DFT results

1. zinc oxide, substitutional As on the O site (AsO), Δμi = 0 for all elements, relative to the elemental phases: rev-vdW-DF2 with HSE06 band edges (remark: not checked against measurements) formation energy with the Fermi level at midgap 5.45 eV, favored charge state for the Fermi level at the gap center 1 e
2. B-tantalum pentoxide, substitutional Ce on the Ta site (CeTa), Δμi = 0 for all elements, relative to the elemental phases: r²SCAN with HSE06 band edges (remark: not checked against measurements) formation energy with the Fermi level at midgap 0.69 eV, favored charge state for the Fermi level at the gap center -1 e
3. 4H-silicon carbide (space group P6_3mc), substitutional La on the Si site (LaSi), 2a site, 4-fold coordinated by C, average neighbour distance 1.88 Å, with elemental reservoirs: rev-vdW-DF2 with HSE06 band edges (remark: not converged with the cell's size; not checked against measurements) formation energy with the Fermi level at midgap 5.55 eV, favored charge state for the Fermi level at the gap center -1 e
4. gallium nitride, substitutional Ge on the Ga site (GeGa), Δμi = 0 for all elements, relative to the elemental phases: HSE06 (remark: not checked against measurements) formation energy with the Fermi level at midgap 0.37 eV, favored charge state for the Fermi level at the gap center 1 e, formation energy (charge +1, Fermi level at VBM) -1.24 eV
5. gallium phosphide, substitutional Ge on the P site (GeP), Δμi = 0 for all elements, relative to the elemental phases: HSE06 (remark: not checked against measurements) formation energy with the Fermi level at midgap 1.46 eV, favored charge state for the Fermi level at the gap center -1 e, formation energy (charge +1, Fermi level at VBM) 2.08 eV, formation energy (charge 0, Fermi level at VBM) 2.18 eV, formation energy (charge -1, Fermi level at VBM) 2.58 eV
6. tausonite (strontium titanate), substitutional P on the Sr site (PSr), Δμi = 0 for all elements, relative to the elemental phases: rev-vdW-DF2 with HSE06 band edges (remark: not checked against measurements) formation energy with the Fermi level at midgap 2.76 eV, favored charge state for the Fermi level at the gap center 3 e
7. AlSb (space group F-43m), interstitial N, with the pure elements as reservoirs: r²SCAN+rVV10 with HSE06 band edges (remark: a lower state may be missing; not checked against measurements) formation energy with the Fermi level at midgap 1.33 eV, favored charge state for the Fermi level at the gap center -1 e
8. cubic Sc2O3 (space group Ia-3), P on O's site, with the pure elements as reservoirs: rev-vdW-DF2 with HSE06 band edges (remark: not checked against measurements) formation energy with the Fermi level at midgap 7.36 eV, favored charge state for the Fermi level at the gap center 1 e